Computed values

HSE12s+SOC gives the AuNbSe2 (11-20) surface (P6_3/mmc, no. 194) (8.5 Å thick layer) (remark: doubtful: it includes the strain energy of another functional's geometry) a surface energy per unit area of 0.98 J m-2.
r²SCAN gives the Zn6NiIrBa2 (11-20) surface (R-3m, no. 166) (9.9 Å thick layer) a surface energy per unit area of 0.98 J m-2.
PET-MAD-S 1.6 (machine-learned potential) gives the Zn6Ag5Au (100) surface (C2/m, no. 12) (6.8 Å thick layer) (remark: doubtful) a surface energy per unit area of 0.93 J m-2.
SCAN+rVV10 gives the AuPd2Ba (11-20) surface (R-3m, no. 166) (9.2 Å thick layer) (remark: doubtful: it includes the strain energy of another functional's geometry) a surface energy per unit area of 1.11 J m-2.